Computed values

Zr2TiPdSi4 (Pm), +3% uniaxial strain along [001] / optB86b-vdW / N(E) within ~0.2 eV of EF 0.419 states/eV per atom
BaNi2Ge2 (I4/mmm, no. 139) / PBEsol / N(E) within ~0.2 eV of EF 0.631 states/eV per atom
Ni2NBr (P3m1, no. 156) / LDA / N(E) within ~0.2 eV of EF 1.011 states/eV per atom / shear modulus (VRH average) 25.53 GPa / VRH Young's modulus 71.72 GPa / elastic stiffness c11 177.8 GPa / elastic stiffness c12 135.1 GPa / elastic stiffness c13 83.60 GPa
RuBNP (P-6m2, no. 187) / rev-vdW-DF2 / N(E) within ~0.2 eV of EF 0.541 states/eV per atom / avg. Fermi velocity vF 3.051 10⁵ m/s
WMoN2 (P3m1, no. 156) / PBEsol / N(E) within ~0.2 eV of EF 0.644 states/eV per atom
CoNi3Si4 (R3), +3% biaxial strain in the (0001) plane / r²SCAN / N(E) within ~0.2 eV of EF 0.292 states/eV per atom
GeSn5 (P3m1, no. 156), -4.5% uniaxial strain along [0001] / PBEsol / N(E) within ~0.2 eV of EF 0.106 states/eV per atom / E(ε) − E(0) 15.49 meV/atom / uniaxial tensile stress (negative in compression) -3.117 GPa
Ca3SiGe5 (R3, no. 146), -2.4% biaxial strain in the (0001) plane / LDA / N(E) within ~0.2 eV of EF 0.101 states/eV per atom
α-Hf, at 1.5 GPa / PBE / N(E) within ~0.2 eV of EF 0.790 states/eV per atom / avg. Fermi velocity vF 3.644 10⁵ m/s
Se (C2/m, no. 12), at 4.5 GPa / PBEsol (remark: doubtful: the k-mesh, or the interpolation on it, may be too coarse) / N(E) within ~0.2 eV of EF 0.133 states/eV per atom
GaAl (R-3m, no. 166), -1.5% biaxial strain in the (10-10) plane / PBE / N(E) within ~0.2 eV of EF 0.411 states/eV per atom / average in-plane stress (tensile positive) -1.035 GPa
Ge3C (P-6m2, no. 187) / PBE / N(E) within ~0.2 eV of EF 0.221 states/eV per atom
Mo3Cr3Si2 (R32), +1.5% uniaxial strain along [0001] / revPBE / N(E) within ~0.2 eV of EF 0.640 states/eV per atom
Ti2AlN (P6_3/mmc, no. 194) / PBEsol / N(E) within ~0.2 eV of EF 0.462 states/eV per atom
NiAs-type AlAs / PBE+D3(BJ) / N(E) within ~0.2 eV of EF 0.195 states/eV per atom / avg. Fermi velocity vF 6.744 10⁵ m/s / shear modulus (VRH average) 40.21 GPa / VRH Young's modulus 105.1 GPa / ΔE relative to Pa-3 42.32 meV/atom / polycrystalline Poisson's ratio ν (Hill average) 0.307; vs experiment: AlAs (F-43m): shear modulus 44 GPa, Young's modulus 116 GPa; AlAs (zincblende, F-43m): Poisson's ratio 0.3
HfVO4 (R-3m, no. 166), on the lattice of HfSnO4 / PBEsol / N(E) within ~0.2 eV of EF 0.559 states/eV per atom / spin polarization near EF 100 % / highest spin moment of any atom 1.149 μ_B